- Mg₂Zn₂H₅F₃ [Cm]: PBE enthalpy of formation -1.1 eV per atom
- Hf₂ZrSnO₈ [P1]: PBE (remark: doubtful: it includes the strain energy of another functional's geometry) enthalpy of formation -3.0 eV per atom
- RhNiAs [P4/nmm]: PBEsol enthalpy of formation -0.4 eV per atom
- GeSi₅ [Imm2]: WC (remark: doubtful: it includes the strain energy of another functional's geometry) enthalpy of formation 0.0 eV per atom
- BaTa₃O₆ [R3m]: r²SCAN enthalpy of formation -2.4 eV per atom
- Ga₃PO₇ [R3m]: PBEsol (remark: doubtful: it includes the strain energy of another functional's geometry) enthalpy of formation -2.0 eV per atom
- NbGeSb [P4/nmm]: PBEsol enthalpy of formation -0.4 eV per atom
- LaYRu₆B₄ [P6/mmm]: r²SCAN enthalpy of formation -0.5 eV per atom